DFT results

Formula, Case, Method, Remark, Result
amorphous Al2O3 with 7.2 OH per nm², "reaction PH2(tBu) → PH(tBu)* + H* (PH2(tBu) = (tert-butyl)phosphine), 1.11 nm² cell, gas at 10 Pa", transition-state theory on rev-vdW-DF2//r²SCAN+rVV10, "this method missed its lab check on sticking probabilities; one patch of a glass that a learned potential made; the product can fall back, so it assumes a further step that takes 1 s; the slab has a lower form; with estimated vibrations", "log10 of the net rate per site in s⁻¹, ignoring competing reactions (150 °C) -28.7; log10 of the net rate per site in s⁻¹, ignoring competing reactions (250 °C) -25.8; log10 of the net rate per site in s⁻¹, ignoring competing reactions (350 °C) -23.8; log10 of the net rate per site in s⁻¹, ignoring competing reactions (450 °C) -22.3"
clean (001) surface of C54-TiSi2, "reaction MoO2Cl2 → MoO2Cl* + Cl* at a full inhibitor layer of (dimethylamino)trimethylsilane (bound by SiMe3(NMe2) → SiC3H9* + C2H6N*; 1.3 per nm²), less one molecule per cell,, surface cell area 1.57 nm², p = 10 Pa", transition-state theory on r²SCAN+rVV10, "not checked against measurements; the product can fall back, so it assumes a further step that takes 1 s; the slab has a lower form; with estimated vibrations", "log10 of the net rate per site in s⁻¹, ignoring competing reactions (250 °C) -3.7; log10 of the net rate per site in s⁻¹, ignoring competing reactions (400 °C) -2.9; log10 of the net rate per site in s⁻¹, ignoring competing reactions (550 °C) -2.4"